Relaxed structures from a DFT study of W substituting for Ni at the (101) twin boundary in MnP-type NiSi

They can include metastable forms and reference structures, such as a clean host or a free molecule. Learned potentials proposed many of the starting structures, and made any amorphous part.

A periodic cell (Ni111Si112W), relaxed in r2SCAN with the first 40 atoms held:
224
Lattice="6.6893 7.5588 0 -6.6893 7.5588 0 0 0 26.6576" pbc="T T T"
Si -4.18 5.128 0.208
Si 2.509 5.129 0.208
Si -0.836 4.463 0.3
Ni -2.244 6.385 0.345
Ni 0.572 6.385 0.345
Ni 4.445 6.385 0.345
Si -0.836 12.023 0.3
Ni 0.572 13.943 0.345
Ni -2.636 4.137 1.7
Ni 0.964 4.137 1.699
Ni -2.636 11.696 1.7
Ni 0.964 11.696 1.699
Si 0.841 1.821 1.822
Ni -4.182 7.773 1.778
Ni 2.507 7.773 1.778
Si -2.514 9.378 1.822
Si 0.841 9.38 1.822
Si 4.175 9.378 1.822
Ni -0.835 7.816 1.908
Ni 5.854 7.816 1.908
Ni -0.835 4.036 24.75
Ni -0.835 11.595 24.75
Si -2.514 5.599 24.836
Si 0.841 5.6 24.835
Si 4.175 5.599 24.836
Si 0.841 13.159 24.835
Ni 2.507 3.994 24.88
Ni 2.507 11.553 24.88
Ni -5.725 7.917 24.958
Ni -2.636 7.916 24.958
Ni 0.964 7.916 24.958
Ni 4.053 7.916 24.958
Ni -2.244 2.605 26.313
Ni 0.572 2.605 26.313
Ni -2.244 10.165 26.313
Ni 0.572 10.164 26.313
Si -0.836 8.243 26.357
Si 5.853 8.243 26.357
Si -4.18 8.908 26.449
Si 2.509 8.908 26.449
Si -2.506 6.302 2.585
Si 0.833 6.301 2.584
Si 4.183 6.303 2.586
Si 0.83 13.86 2.585
Si -0.835 4.366 3.193
Si -0.835 11.926 3.197
Si 2.507 4.402 3.317
Si 2.507 11.96 3.315
Si -4.184 8.86 3.828
Si 2.508 8.861 3.829
Si -0.836 1.302 3.885
Si -0.834 8.86 3.884
Ni -2.504 2.864 4.028
Ni 0.829 2.865 4.033
Ni -2.505 10.423 4.024
Ni 0.832 10.423 4.033
Ni -4.185 6.608 4.132
Ni -0.834 6.572 4.138
Ni 2.506 6.609 4.135
Ni -0.837 14.133 4.141
Ni -2.514 8.208 5.447
Ni -0.83 4.362 5.503
Ni 2.51 4.369 5.547
Ni -5.846 8.218 5.464
Ni 0.843 8.217 5.463
Ni 4.175 8.217 5.455
Ni -0.835 11.929 5.506
Ni 2.504 11.92 5.544
Si -2.507 5.942 5.672
Si 0.837 5.956 5.694
Si 4.183 5.952 5.687
Si 0.835 13.515 5.694
Si -2.506 2.856 6.3
Si 0.846 2.863 6.309
Si -2.506 10.411 6.288
Si 0.821 10.422 6.309
Si -4.173 8.495 7.03
Si -0.843 8.489 7.024
Si 2.505 8.494 7.035
Si 5.857 8.489 7.03
Si -4.18 5.397 7.639
Si -0.838 5.388 7.627
Si -0.843 12.952 7.647
Si 2.513 5.402 7.659
Ni -5.845 6.988 7.82
Ni -2.508 6.975 7.777
Ni 0.824 6.987 7.82
Ni 4.181 6.99 7.793
Ni -0.836 3.131 7.871
Ni 2.54 3.135 7.881
Ni -0.869 10.69 7.876
Ni 2.507 10.693 7.875
Ni -2.508 4.729 9.196
Ni 0.825 4.769 9.18
Ni 4.183 4.765 9.229
Ni 0.85 12.328 9.178
Ni -0.817 0.94 9.303
Ni -4.146 8.483 9.3
Ni -0.868 8.481 9.298
Ni 2.49 8.5 9.304
Si 0.863 2.487 9.445
Si 0.809 10.045 9.445
Si 4.181 10.043 9.51
Si -2.506 10.094 9.632
Si -2.508 6.922 10.003
Si 4.181 6.986 10.012
Si -5.827 7.004 10.121
Si 0.81 7.002 10.121
Si -4.201 5.013 10.747
Si -0.815 5.014 10.746
Si 2.451 5.109 10.715
Si -0.772 12.674 10.709
Ni 0.911 3.53 11.437
Ni 0.755 11.089 11.438
Si -0.812 2.01 11.512
Si -4.164 9.467 11.504
Si -0.851 9.46 11.501
Si 2.482 9.572 11.513
Ni -2.508 3.595 11.552
Ni -4.034 7.183 11.627
Ni -0.981 7.181 11.628
Ni 2.624 7.247 11.614
Ni 5.736 7.247 11.615
W -2.499 11.352 11.917
Ni -0.543 4.945 12.984
Ni 2.176 5.037 13.04
Si -5.848 6.91 13.006
Si 0.832 6.907 13.008
Ni 2.215 12.505 12.984
Ni -0.505 12.602 13.042
Si -2.509 6.099 13.095
Si 4.178 6.32 13.142
Si 4.181 10.049 13.534
Si 0.832 3.107 13.649
Si 0.84 10.668 13.65
Ni -0.594 1.187 13.674
Ni -4.561 8.69 13.675
Ni -0.455 8.689 13.674
Ni 2.265 8.747 13.674
Si -2.509 9.52 13.655
Ni 2.699 3.403 14.947
Ni -1.03 10.963 14.943
Ni -0.961 3.435 15.039
Ni -2.509 7.364 15.047
Ni 2.633 10.994 15.04
Ni 4.18 7.344 15.144
Si 2.537 5.728 15.206
Si -4.189 5.752 15.15
Si -0.831 5.751 15.151
Ni -5.889 7.286 15.245
Ni 0.87 7.286 15.246
Si -0.869 13.287 15.208
Si -0.836 1.272 15.92
Si -4.195 8.801 15.902
Si -0.822 8.803 15.9
Si 2.508 8.831 15.921
Si 0.864 3.198 16.502
Si 0.806 10.757 16.501
Si -2.507 10.699 16.631
Si -2.508 3.169 16.65
Si -2.508 6.261 17.137
Si 0.851 6.259 17.225
Si 4.181 6.262 17.198
Si 0.82 13.818 17.225
Ni -0.824 4.705 17.347
Ni 2.496 12.264 17.347
Ni 2.516 4.68 17.36
Ni -2.506 8.503 17.447
Ni -0.843 12.239 17.36
Ni 0.838 0.997 17.466
Ni 4.182 8.516 17.468
Ni 0.832 8.556 17.465
Ni 0.846 3.199 18.824
Ni -4.176 6.909 18.777
Ni -0.843 6.905 18.782
Ni 2.508 6.918 18.797
Ni 5.85 6.915 18.802
Ni 0.821 10.758 18.823
Ni -2.509 3.206 18.874
Ni -2.509 10.756 18.863
Si -0.832 1.618 19.019
Si -4.177 9.172 19.008
Si -0.843 9.164 19.022
Si 2.501 9.185 19.006
Si -0.83 4.703 19.622
Si 2.507 4.712 19.631
Si -0.836 12.265 19.635
Si 2.502 12.267 19.618
Si -5.853 6.638 20.36
Si -2.507 6.63 20.358
Si 0.829 6.638 20.36
Si 4.182 6.635 20.366
Si 0.839 2.174 20.962
Si -2.507 9.726 20.973
Si 0.832 9.733 20.961
Si 4.182 9.725 20.977
Ni -4.179 8.14 21.112
Ni 2.505 8.149 21.114
Ni -2.514 4.43 21.197
Ni 0.84 4.433 21.196
Ni -0.836 8.142 21.153
Ni 5.857 8.149 21.155
Ni -2.513 11.99 21.204
Ni 0.843 11.992 21.195
Ni -0.835 2.792 22.517
Ni -4.182 10.389 22.523
Ni -0.837 10.354 22.517
Ni 2.505 10.386 22.523
Ni -5.857 6.644 22.63
Ni -2.505 6.641 22.627
Ni 0.827 6.644 22.631
Ni 4.185 6.644 22.632
Si -4.181 5.079 22.828
Si -0.838 5.078 22.772
Si 2.506 5.082 22.829
Si -0.835 12.64 22.773
Si -4.181 8.181 23.341
Si 2.507 8.181 23.342
Si -0.838 8.146 23.462
Si 5.854 8.147 23.463
Si 0.833 2.522 24.072
Si -2.506 10.082 24.073
Si 0.83 10.08 24.072
Si 4.183 10.082 24.073

A periodic cell (Ni111Si112W), relaxed in r2SCAN with the first 40 atoms held:
224
Lattice="6.6893 7.5588 0 -6.6893 7.5588 0 0 0 26.6576" pbc="T T T"
Si -4.18 5.128 0.208
Si 2.509 5.129 0.208
Si -0.836 4.463 0.3
Ni -2.244 6.385 0.345
Ni 0.572 6.385 0.345
Ni 4.445 6.385 0.345
Si -0.836 12.023 0.3
Ni 0.572 13.943 0.345
Ni -2.636 4.137 1.7
Ni 0.964 4.137 1.699
Ni -2.636 11.696 1.7
Ni 0.964 11.696 1.699
Si 0.841 1.821 1.822
Ni -4.182 7.773 1.778
Ni 2.507 7.773 1.778
Si -2.514 9.378 1.822
Si 0.841 9.38 1.822
Si 4.175 9.378 1.822
Ni -0.835 7.816 1.908
Ni 5.854 7.816 1.908
Ni -0.835 4.036 24.75
Ni -0.835 11.595 24.75
Si -2.514 5.599 24.836
Si 0.841 5.6 24.835
Si 4.175 5.599 24.836
Si 0.841 13.159 24.835
Ni 2.507 3.994 24.88
Ni 2.507 11.553 24.88
Ni -5.725 7.917 24.958
Ni -2.636 7.916 24.958
Ni 0.964 7.916 24.958
Ni 4.053 7.916 24.958
Ni -2.244 2.605 26.313
Ni 0.572 2.605 26.313
Ni -2.244 10.165 26.313
Ni 0.572 10.164 26.313
Si -0.836 8.243 26.357
Si 5.853 8.243 26.357
Si -4.18 8.908 26.449
Si 2.509 8.908 26.449
Si -2.507 6.308 2.577
Si 0.832 6.307 2.579
Si 4.183 6.308 2.58
Si 0.832 13.866 2.578
Si -0.838 4.378 3.183
Si -0.836 11.937 3.184
Si 2.508 4.419 3.307
Si 2.508 11.975 3.304
Si -4.182 8.879 3.813
Si 2.508 8.876 3.82
Si -0.838 1.319 3.872
Si -0.836 8.879 3.872
Ni -2.506 2.882 4.015
Ni 0.83 2.885 4.01
Ni -2.505 10.444 4.01
Ni 0.832 10.441 4.015
Ni -4.182 6.625 4.119
Ni -0.839 6.59 4.128
Ni 2.507 6.626 4.125
Ni -0.835 14.149 4.128
Ni -5.843 8.246 5.434
Ni -2.517 8.246 5.434
Ni 0.839 8.247 5.441
Ni 4.178 8.246 5.441
Ni -0.836 4.395 5.487
Ni 2.509 4.409 5.532
Ni 2.509 11.944 5.524
Ni -0.833 11.954 5.488
Si -2.512 5.976 5.661
Si 0.829 5.986 5.672
Si 4.189 5.986 5.671
Si 0.842 13.536 5.665
Si -2.505 2.891 6.283
Si 0.836 2.9 6.271
Si -2.51 10.459 6.272
Si 0.834 10.45 6.284
Si -0.824 0.975 6.999
Si -0.848 8.536 6.997
Si 2.509 8.528 7.013
Si -4.181 8.55 6.999
Si -4.182 5.423 7.624
Si -0.842 5.439 7.613
Si 2.507 5.476 7.627
Si -0.831 12.999 7.615
Ni -0.824 3.182 7.841
Ni 2.508 3.204 7.84
Ni -5.838 7.022 7.762
Ni -2.525 7.022 7.756
Ni 0.813 7.042 7.776
Ni 4.201 7.041 7.775
Ni -0.849 10.742 7.84
Ni 2.51 10.728 7.857
Ni -2.498 4.799 9.165
Ni 0.841 4.854 9.167
Ni 4.177 4.854 9.166
Ni 0.829 12.362 9.167
Ni -0.777 0.999 9.258
Ni -4.18 8.551 9.255
Ni -0.891 8.558 9.255
Ni 2.508 8.567 9.267
Si 0.865 2.582 9.449
Si -2.535 10.141 9.448
Si 0.805 10.093 9.445
Si 4.213 10.089 9.446
Si -5.784 7.004 10.01
Si -2.569 7 9.994
Si 0.768 7.087 10.044
Si 4.243 7.088 10.04
Si -4.179 5.078 10.728
Si -0.824 5.143 10.734
Si 2.509 5.202 10.709
Si -0.847 12.707 10.734
Ni -2.463 3.632 11.431
Ni 0.892 3.67 11.431
Ni -2.563 11.231 11.43
Ni 0.787 11.192 11.428
Si -0.773 2.072 11.489
Ni 5.992 7.327 11.544
Ni 2.506 7.38 11.468
Si -4.179 9.585 11.54
Si -0.902 9.63 11.489
Si 2.504 9.66 11.497
Ni -4.159 7.258 11.613
Ni -0.992 7.324 11.55
Si 0.743 7.062 12.916
Si 4.269 7.064 12.919
Ni -4.193 4.93 12.968
Ni -0.633 5.008 12.995
Ni -1.021 12.564 12.995
Si -2.501 6.613 13.14
Si -5.851 6.663 13.121
W 2.512 5.254 13.189
Si -2.504 2.908 13.518
Si -2.553 10.549 13.549
Si 0.826 10.512 13.529
Si 0.875 3.004 13.556
Ni 2.493 8.702 13.629
Ni -0.809 1.178 13.653
Ni -4.196 8.725 13.7
Ni -0.838 8.745 13.655
Ni 2.517 10.967 15.037
Ni -0.86 3.384 15.054
Ni 2.51 3.35 15.128
Si -4.183 5.714 15.143
Ni -0.831 10.946 15.057
Si -0.854 5.695 15.19
Ni 0.912 7.202 15.17
Ni 4.095 7.202 15.169
Ni -5.851 7.304 15.236
Ni -2.514 7.307 15.237
Si -0.827 13.256 15.19
Si 2.504 5.598 15.555
Si -0.883 1.187 15.898
Si -0.792 8.749 15.9
Si 2.506 8.801 15.897
Si -4.183 8.772 15.966
Si -2.523 3.117 16.602
Si 0.807 3.1 16.629
Si -2.486 10.659 16.636
Si 0.849 10.679 16.594
Si -2.512 6.209 17.212
Si 0.836 13.767 17.21
Si 0.809 6.197 17.265
Si 4.204 6.194 17.265
Ni -0.854 4.631 17.382
Ni -0.82 12.189 17.382
Ni 2.507 12.21 17.381
Ni 0.798 0.917 17.497
Ni 2.506 4.587 17.51
Ni -2.473 8.476 17.498
Ni 0.85 8.47 17.473
Ni 4.165 8.468 17.473
Ni -4.184 6.87 18.802
Ni -0.834 6.865 18.816
Ni 2.506 6.866 18.845
Ni 5.847 6.865 18.816
Ni 0.82 3.146 18.888
Ni -2.514 3.161 18.867
Ni -2.498 10.704 18.89
Ni 0.836 10.719 18.865
Si -0.854 1.569 19.043
Si -4.184 9.133 19.012
Si -0.823 9.127 19.043
Si 2.506 9.134 19.018
Si 2.507 12.232 19.639
Si -0.843 4.663 19.655
Si 2.507 4.658 19.727
Si -0.831 12.222 19.655
Si -2.51 6.605 20.373
Si 0.828 6.593 20.392
Si 4.185 6.592 20.391
Si 0.833 14.164 20.373
Si 0.831 2.131 20.994
Si -2.504 9.688 20.996
Si 0.838 9.698 20.98
Si 4.179 9.698 20.981
Ni -4.183 8.112 21.126
Ni 2.509 8.115 21.131
Ni -2.522 4.404 21.214
Ni 0.819 4.395 21.238
Ni -0.83 8.111 21.175
Ni 5.847 8.111 21.174
Ni -2.493 11.953 21.237
Ni 0.848 11.963 21.213
Ni -0.846 2.777 22.527
Ni -0.831 10.336 22.527
Ni -4.182 10.376 22.532
Ni 2.507 10.373 22.529
Ni -5.856 6.633 22.637
Ni -2.51 6.633 22.638
Ni 0.827 6.63 22.65
Ni 4.189 6.629 22.65
Si -4.183 5.069 22.835
Si -0.849 5.071 22.781
Si 2.508 5.07 22.837
Si -0.826 12.629 22.781
Si -4.182 8.176 23.349
Si 2.508 8.171 23.351
Si -0.837 8.138 23.476
Si 5.852 8.139 23.476
Si 0.83 2.52 24.073
Si -2.505 10.079 24.075
Si 0.834 10.077 24.078
Si 4.18 10.078 24.079

A periodic cell (Ni111Si112W), relaxed in r2SCAN with the first 40 atoms held:
224
Lattice="6.6893 7.5588 0 -6.6893 7.5588 0 0 0 26.6576" pbc="T T T"
Si -4.18 5.128 0.208
Si 2.509 5.129 0.208
Si -0.836 4.463 0.3
Ni -2.244 6.385 0.345
Ni 0.572 6.385 0.345
Ni 4.445 6.385 0.345
Si -0.836 12.023 0.3
Ni 0.572 13.943 0.345
Ni -2.636 4.137 1.7
Ni 0.964 4.137 1.699
Ni -2.636 11.696 1.7
Ni 0.964 11.696 1.699
Si 0.841 1.821 1.822
Ni -4.182 7.773 1.778
Ni 2.507 7.773 1.778
Si -2.514 9.378 1.822
Si 0.841 9.38 1.822
Si 4.175 9.378 1.822
Ni -0.835 7.816 1.908
Ni 5.854 7.816 1.908
Ni -0.835 4.036 24.75
Ni -0.835 11.595 24.75
Si -2.514 5.599 24.836
Si 0.841 5.6 24.835
Si 4.175 5.599 24.836
Si 0.841 13.159 24.835
Ni 2.507 3.994 24.88
Ni 2.507 11.553 24.88
Ni -5.725 7.917 24.958
Ni -2.636 7.916 24.958
Ni 0.964 7.916 24.958
Ni 4.053 7.916 24.958
Ni -2.244 2.605 26.313
Ni 0.572 2.605 26.313
Ni -2.244 10.165 26.313
Ni 0.572 10.164 26.313
Si -0.836 8.243 26.357
Si 5.853 8.243 26.357
Si -4.18 8.908 26.449
Si 2.509 8.908 26.449
Si -2.507 6.308 2.577
Si 0.832 6.307 2.578
Si 4.182 6.309 2.579
Si 0.832 13.866 2.58
Si -0.837 4.378 3.181
Si -0.837 11.939 3.185
Si 2.507 4.417 3.306
Si 2.509 11.976 3.306
Si -4.183 8.878 3.816
Si 2.508 8.878 3.816
Si -0.838 1.318 3.875
Si -0.837 8.88 3.869
Ni -2.505 2.881 4.015
Ni 0.829 2.882 4.014
Ni -2.506 10.443 4.011
Ni 0.83 10.444 4.011
Ni -4.18 6.625 4.122
Ni -0.838 6.589 4.125
Ni 2.505 6.626 4.122
Ni -0.838 14.149 4.131
Ni -5.845 8.246 5.44
Ni -2.512 8.245 5.434
Ni 0.84 8.245 5.434
Ni 4.171 8.246 5.441
Ni -0.835 4.386 5.48
Ni 2.506 4.395 5.529
Ni -0.835 11.965 5.49
Ni 2.51 11.954 5.529
Si -2.501 5.976 5.662
Si 0.829 5.977 5.664
Si 4.176 5.984 5.67
Si 0.842 13.544 5.671
Si -2.506 2.891 6.284
Si 0.832 2.891 6.282
Si -2.504 10.458 6.272
Si 0.829 10.457 6.272
Si -0.837 0.963 7.008
Si -4.17 8.541 7.002
Si -0.836 8.543 6.993
Si 2.497 8.54 7.004
Si -4.177 5.446 7.627
Si -0.838 5.415 7.61
Si 2.501 5.447 7.627
Si -0.838 13.026 7.614
Ni 2.519 3.185 7.845
Ni -5.836 7.04 7.775
Ni -2.493 7.022 7.757
Ni 0.816 7.021 7.761
Ni 4.16 7.04 7.775
Ni 2.495 10.743 7.845
Ni -0.838 10.76 7.834
Ni -0.836 3.166 7.853
Ni -2.513 4.799 9.165
Ni 0.842 4.801 9.167
Ni 4.187 4.853 9.166
Ni 0.829 12.411 9.166
Ni -0.835 1.006 9.266
Ni -0.838 8.549 9.254
Ni -4.124 8.558 9.257
Ni 2.452 8.557 9.258
Si 0.867 2.531 9.446
Si -2.481 10.14 9.448
Si 0.807 10.138 9.448
Si 4.151 10.09 9.445
Si -2.445 6.999 9.998
Si 0.767 7.003 10.006
Si -5.789 7.086 10.042
Si 4.119 7.085 10.041
Si -4.192 5.143 10.733
Si -0.837 5.078 10.729
Si 2.52 5.145 10.734
Si -0.836 12.761 10.709
Ni -2.556 3.631 11.43
Ni 0.882 3.632 11.43
Ni -2.454 11.23 11.431
Ni 0.779 11.227 11.429
Si -0.837 2.099 11.497
Ni -4.031 7.325 11.547
Ni 2.365 7.324 11.545
Ni 5.854 7.378 11.47
Si -4.118 9.631 11.491
Si -0.839 9.585 11.539
Si 2.443 9.63 11.489
Ni -0.848 7.257 11.614
Si -5.761 7.062 12.919
Si 4.091 7.061 12.919
Ni -0.832 4.93 12.969
Ni -4.378 5.005 12.994
Ni 2.698 5.006 12.994
Si -2.517 6.627 13.136
Si 0.836 6.649 13.127
W -0.83 12.811 13.188
Si -2.518 2.921 13.521
Si 0.844 2.937 13.527
Ni -0.835 1.143 13.629
Si -2.469 10.552 13.551
Si 0.795 10.559 13.553
Ni -4.172 8.742 13.655
Ni -0.825 8.726 13.699
Ni 2.486 8.738 13.654
Ni -0.842 3.408 15.036
Ni 2.496 3.386 15.057
Si -0.839 5.713 15.145
Ni -0.839 10.91 15.126
Ni 2.526 10.944 15.056
Si -4.17 5.697 15.188
Si 2.492 5.696 15.19
Ni -5.936 7.203 15.17
Ni 4.259 7.203 15.17
Ni -2.505 7.306 15.237
Ni 0.829 7.304 15.237
Si -0.84 13.158 15.554
Si -0.838 1.242 15.896
Si -4.226 8.747 15.899
Si 2.553 8.747 15.9
Si -0.836 8.773 15.966
Si -2.494 3.119 16.6
Si 0.819 3.119 16.596
Si -2.533 10.659 16.634
Si 0.86 10.659 16.631
Si -2.507 6.207 17.211
Si 0.832 6.209 17.212
Si 4.155 6.195 17.265
Si 0.859 13.755 17.264
Ni -0.836 4.65 17.382
Ni 2.49 4.631 17.383
Ni 2.523 12.19 17.382
Ni -5.872 8.469 17.473
Ni -2.543 8.475 17.497
Ni 0.869 8.476 17.497
Ni 4.198 8.468 17.474
Ni -0.836 12.147 17.51
Ni -4.186 6.868 18.811
Ni -0.838 6.867 18.807
Ni 2.511 6.868 18.811
Ni 5.851 6.864 18.85
Ni -2.507 3.161 18.867
Ni 0.83 3.161 18.866
Ni -2.522 10.705 18.889
Ni 0.846 10.704 18.889
Si -0.838 1.569 19.032
Si -4.199 9.135 19.029
Si -0.838 9.126 19.026
Si 2.522 9.134 19.029
Si -0.837 4.667 19.645
Si 2.502 4.668 19.651
Si -0.836 12.21 19.73
Si 2.513 12.227 19.65
Si -2.505 6.605 20.373
Si 0.83 6.605 20.374
Si 4.179 6.593 20.392
Si 0.835 14.151 20.391
Si 0.833 2.14 20.98
Si -2.512 9.689 20.995
Si 0.839 9.688 20.995
Si 4.185 9.698 20.981
Ni -4.188 8.108 21.13
Ni 2.515 8.108 21.131
Ni -2.508 4.404 21.213
Ni 0.834 4.404 21.215
Ni -0.837 8.114 21.17
Ni 5.854 8.116 21.174
Ni -2.534 11.954 21.238
Ni 0.862 11.954 21.238
Ni -0.838 2.778 22.523
Ni -0.838 10.338 22.527
Ni -4.19 10.372 22.532
Ni 2.515 10.372 22.532
Ni -5.854 6.629 22.65
Ni -2.504 6.632 22.638
Ni 0.828 6.633 22.638
Ni 4.18 6.629 22.65
Si -4.173 5.069 22.839
Si -0.838 5.071 22.777
Si 2.498 5.069 22.839
Si -0.837 12.629 22.779
Si -4.182 8.174 23.352
Si 2.508 8.174 23.352
Si -0.837 8.139 23.473
Si 5.853 8.136 23.474
Si 0.83 2.518 24.078
Si -2.508 10.079 24.075
Si 0.834 10.078 24.074
Si 4.185 10.078 24.078

A periodic cell (Ni111Si112W), relaxed in r2SCAN with the first 40 atoms held:
224
Lattice="6.6893 7.5588 0 -6.6893 7.5588 0 0 0 26.6576" pbc="T T T"
Si -4.18 5.128 0.208
Si 2.509 5.129 0.208
Si -0.836 4.463 0.3
Ni -2.244 6.385 0.345
Ni 0.572 6.385 0.345
Ni 4.445 6.385 0.345
Si -0.836 12.023 0.3
Ni 0.572 13.943 0.345
Ni -2.636 4.137 1.7
Ni 0.964 4.137 1.699
Ni -2.636 11.696 1.7
Ni 0.964 11.696 1.699
Si 0.841 1.821 1.822
Ni -4.182 7.773 1.778
Ni 2.507 7.773 1.778
Si -2.514 9.378 1.822
Si 0.841 9.38 1.822
Si 4.175 9.378 1.822
Ni -0.835 7.816 1.908
Ni 5.854 7.816 1.908
Ni -0.835 4.036 24.75
Ni -0.835 11.595 24.75
Si -2.514 5.599 24.836
Si 0.841 5.6 24.835
Si 4.175 5.599 24.836
Si 0.841 13.159 24.835
Ni 2.507 3.994 24.88
Ni 2.507 11.553 24.88
Ni -5.725 7.917 24.958
Ni -2.636 7.916 24.958
Ni 0.964 7.916 24.958
Ni 4.053 7.916 24.958
Ni -2.244 2.605 26.313
Ni 0.572 2.605 26.313
Ni -2.244 10.165 26.313
Ni 0.572 10.164 26.313
Si -0.836 8.243 26.357
Si 5.853 8.243 26.357
Si -4.18 8.908 26.449
Si 2.509 8.908 26.449
Si -2.501 6.305 2.585
Si 0.834 6.302 2.583
Si 4.185 6.304 2.584
Si 0.836 13.862 2.583
Si -0.831 4.369 3.193
Si -0.833 11.926 3.187
Si 2.509 4.403 3.313
Si 2.51 11.964 3.314
Si -4.174 8.862 3.827
Si 2.511 8.864 3.825
Si -0.832 1.302 3.885
Si -0.828 8.861 3.886
Ni -2.499 2.869 4.02
Ni 0.836 2.866 4.024
Ni -2.498 10.424 4.025
Ni 0.836 10.427 4.023
Ni -4.176 6.61 4.13
Ni -0.827 6.574 4.141
Ni 2.507 6.611 4.129
Ni -0.829 14.132 4.135
Ni 4.174 8.217 5.445
Ni -0.822 4.375 5.5
Ni 2.514 4.366 5.539
Ni -5.834 8.216 5.456
Ni -2.501 8.213 5.456
Ni 0.858 8.22 5.465
Ni -0.819 11.922 5.491
Ni 2.518 11.931 5.542
Si 4.19 5.943 5.659
Si -2.498 5.951 5.682
Si 0.848 5.963 5.699
Si 0.847 13.515 5.688
Si -2.496 2.862 6.286
Si 0.849 2.862 6.294
Si -2.495 10.414 6.29
Si 0.847 10.424 6.299
Si -0.828 0.943 7.007
Si -4.172 8.491 7.036
Si -0.814 8.487 7.037
Si 2.519 8.506 7.044
Si -0.813 5.408 7.636
Si 2.522 5.401 7.641
Si -0.829 12.943 7.615
Si -4.171 5.414 7.652
Ni 4.203 6.982 7.742
Ni -5.86 6.989 7.817
Ni -2.49 6.994 7.789
Ni 0.862 6.986 7.843
Ni -0.828 3.15 7.852
Ni 2.528 3.131 7.863
Ni -0.834 10.69 7.859
Ni 2.535 10.706 7.879
Ni -2.481 4.778 9.192
Ni 0.865 4.777 9.185
Ni -2.503 12.264 9.17
Ni 0.836 12.356 9.175
Ni -4.187 8.492 9.305
Ni -0.795 8.486 9.314
Ni 5.859 8.496 9.274
Ni 2.556 8.55 9.319
Si 0.838 2.495 9.435
Si 0.841 10.075 9.43
Si -2.493 10.03 9.51
Si 4.228 10.097 9.499
Si 4.214 6.903 9.944
Si -2.49 6.975 10.023
Si -5.872 7.004 10.137
Si 0.914 6.995 10.174
Si -4.184 5.073 10.728
Si -0.789 5.088 10.736
Si -0.84 12.617 10.734
Si 2.519 5.075 10.763
Ni 0.839 3.526 11.416
Ni 0.795 11.143 11.403
Si -0.862 1.966 11.493
Ni -2.467 3.659 11.542
Si -4.179 9.533 11.518
Si -0.827 9.528 11.52
Si 2.506 9.742 11.481
Ni -4.056 7.223 11.621
Ni -0.939 7.223 11.638
Ni 5.708 7.202 11.621
Ni -2.504 11.131 11.577
W 2.807 7.335 11.843
Ni -0.615 4.932 12.984
Ni 2.227 4.862 13.03
Si -5.865 6.912 13.002
Ni -0.473 12.509 13
Ni 2.238 12.533 12.978
Si -2.514 6.239 13.112
Si 0.778 6.795 13.119
Si 4.251 5.882 13.185
Si 4.148 10.046 13.51
Si 0.811 3.07 13.629
Si -2.529 9.95 13.556
Si 0.814 10.695 13.644
Ni -0.61 1.19 13.66
Ni -4.454 8.715 13.681
Ni -0.585 8.739 13.698
Ni 2.171 8.857 13.733
Ni -0.99 3.411 15.03
Ni 2.608 3.389 15.048
Ni 4.101 7.311 15.04
Ni -0.985 10.986 15.04
Si -0.857 5.731 15.148
Ni -2.506 7.351 15.116
Ni 2.614 11.015 15.066
Si 2.454 5.7 15.176
Si -4.185 5.761 15.153
Ni -5.881 7.304 15.229
Si -0.852 13.307 15.169
Ni 0.815 7.312 15.284
Si -0.873 1.235 15.896
Si -4.204 8.797 15.926
Si -0.845 8.831 15.936
Si 2.492 8.835 15.942
Si 0.806 3.176 16.527
Si 0.811 10.768 16.537
Si -2.518 3.159 16.656
Si -2.53 10.714 16.653
Si 4.147 6.263 17.136
Si -2.517 6.262 17.167
Si 0.819 13.821 17.215
Si 0.82 6.256 17.252
Ni -0.843 4.693 17.363
Ni 2.483 4.684 17.372
Ni -0.862 12.266 17.355
Ni 2.49 12.261 17.359
Ni 0.803 0.983 17.468
Ni -2.523 8.512 17.474
Ni 0.822 8.549 17.486
Ni 4.167 8.505 17.46
Ni 0.817 3.193 18.834
Ni -4.193 6.911 18.786
Ni -0.859 6.91 18.799
Ni 2.508 6.912 18.792
Ni 5.826 6.908 18.787
Ni 0.815 10.759 18.838
Ni -2.521 3.202 18.881
Ni -2.524 10.755 18.881
Si -0.855 1.609 19.028
Si -4.203 9.174 19.009
Si -0.852 9.169 19.036
Si 2.495 9.18 19.015
Si -0.845 4.705 19.634
Si 2.493 4.707 19.635
Si -0.848 12.263 19.63
Si 2.494 12.268 19.626
Si -5.872 6.636 20.357
Si -2.522 6.632 20.366
Si 0.823 6.637 20.361
Si 4.174 6.629 20.368
Si 0.826 2.172 20.967
Si -2.517 9.721 20.983
Si 0.826 9.731 20.971
Si 4.174 9.725 20.981
Ni -4.193 8.141 21.116
Ni 2.499 8.142 21.117
Ni -2.524 4.432 21.206
Ni 0.831 4.433 21.202
Ni -0.843 8.14 21.162
Ni 5.846 8.142 21.157
Ni -2.523 11.987 21.207
Ni 0.832 11.993 21.2
Ni -0.842 2.793 22.52
Ni 2.5 2.828 22.525
Ni -0.842 10.351 22.522
Ni 2.5 10.387 22.526
Ni -5.865 6.643 22.63
Ni -2.512 6.643 22.633
Ni 0.824 6.644 22.633
Ni 4.179 6.643 22.633
Si -4.189 5.081 22.83
Si -0.844 5.081 22.775
Si 2.501 5.08 22.83
Si -0.842 12.638 22.774
Si -4.185 8.181 23.343
Si 2.505 8.181 23.344
Si -0.84 8.145 23.467
Si 5.85 8.146 23.465
Si 0.828 2.522 24.073
Si -2.51 10.083 24.075
Si 0.829 10.08 24.074
Si 4.18 10.083 24.074
